| Formula | Symmetry | Case | Theory | Calculated band gap [eV] |
|---|---|---|---|---|
| tetragonal CoIn2Sc3 | P4/mmm | -2.4% biaxial strain in the (110) plane | DFT-HSE06 | 0.00 |